Computed values

MgCd2Te3 (magnesium cadmium telluride) in Cc, +1% uniaxial strain along [010] by HSE06 → unit-cell edge length a 7.957 Å, unit-cell parameter b 13.98 Å, cell length c 7.964 Å, volumetric mass density 5.015 g/cm3, nearest-neighbor distance averaged over all atoms 2.812 Å, smallest first-neighbour distance of cadmium 2.841 Å